1. hexagonal MoP, (0001) biaxial strain, ε_∥ = +2.4%, ε_⊥ = 0: WC density of states N(E) averaged over approximately E_F ± 0.2 eV 0.444 states/eV per atom, mean magnitude of the group velocity on the Fermi surface 5.621 10⁵ m/s
2. SnHfS4 (space group I2_12_12_1, #24): DFT (r2SCAN) hole effective mass (harmonic mean over directions) 1.127 m_0, energy relative to the ordered I-4m2 structure -9.792 meV per atom
3. β-MoGe2 (space group I4/mmm), -0.5% biaxial strain in the (001) plane: DFT-PBE (remark: without LO-TO splitting) highest phonon wavenumber at q = 0 (without LO–TO splitting) 247 cm⁻¹
4. RuNb3N4 (space group P3m1, #156), (0001) biaxial strain, ε_∥ = +1.5%, ε_⊥ = 0: MACE-MPA-0 (machine-learned potential) (remark: doubtful: it relaxed to a cell whose proportions differ from the given one's by over 8%) ΔE vs. the undeformed cell 4.597 meV per atom, average in-plane normal stress (+ tensile, − compressive) 3.992 GPa
5. AlGaN2 (space group P3m1, #156): PET-MAD-S 1.6 (machine-learned potential) B_0 195 GPa
6. alpha-GeS: DFT (r2SCAN) (remark: doubtful: it includes the strain energy of another functional's geometry) E − E_rocksalt -109.8 meV per atom
7. LaSi2NbO8 (space group I-4m2): MACE-MPA-0+D3(BJ) (machine-learned potential) lowest optical phonon frequency at Γ (imaginary shown as negative) 87.39 cm⁻¹
8. RuSrO3 (space group I4/mcm, #140): MACE-MPA-0 (machine-learned potential) formation energy from the elements -1.9 eV/atom
9. MnLa2Ba2O6 (space group I4/mmm, #139): DFT-PBEsol D_calc 6.464 g/cm^3, mean nearest-neighbour distance 2.262 angstrom, unit-cell edge length a 3.779 angstrom, unit-cell parameter c 25.31 angstrom, average nearest-neighbor distance at the 2-coordinate La site 2.333 angstrom
10. ZnCdTe2 (space group Pmm2, #25), under biaxial strain of +0.5% in the (001) plane: PET-MAD-S 1.6 (machine-learned potential) V/N 32 Å^3/atom
11. Rb2Cs3Br2I3 (space group I4/mmm, #139): HSE06+D3(BJ) calculated minimum direct band gap 4.812 eV
12. pyrophanite (TiMnO3) (space group R-3, #148), shear strain of +3.38% between the [1-100] and [11-20] directions: DFT-PBE total magnetic moment per atom 0.0 Bohr magnetons per atom
13. Co2Ge (space group Pnma), +1% biaxial strain in the (010) plane: DFT-PBEsol density of states N(E) averaged over approximately E_F ± 0.4 eV 1.075 states/eV per atom, spin polarization near the Fermi level -19.15 %, maximum spin magnetic moment on a single atom 0.551 Bohr magnetons, ΔE vs. the undeformed cell 2.183 meV per atom, average in-plane normal stress (+ tensile, − compressive) 3.123 GPa
14. TaSrP2Cl (space group Ima2, #46): DFT-PBE (remark: doubtful: it includes the strain energy of another functional's geometry) formation energy from the elements -1.0 eV/atom
15. CuPt (space group Pm-3m): DFT-PBEsol (remark: doubtful: it includes the strain energy of another functional's geometry) formation energy from the elements -0.1 eV/atom
16. Ru2Mo2CN3 (space group P3m1, #156), under an applied pressure of 12 GPa: DFT (r2SCAN) volume change -4.566 %